{"compound": "SrRh2As2 (strontium rhodium arsenide)", "space_group": "P2_1/c", "system": "(001) surface, 12.6 Å film", "method": "DFT-PBEsol", "work function Φ [eV]": 4.14}
{"compound": "Sc2RuNi", "space_group": "Fm-3m", "system": "(110) surface, 8.9 Å film", "method": "DFT-HSE06", "work function Φ [eV]": 3.89}
{"compound": "intermetallic WCuAl (0001)", "space_group": "P3_112", "system": "6.4 Å film", "method": "DFT-PBEsol", "work function Φ [eV]": 4.60}
{"compound": "RuNi2Cu2Al5", "space_group": "P4/mmm", "system": "(110) surface, 8.4 Å film", "method": "DFT-HSE06", "work function Φ [eV]": 4.79}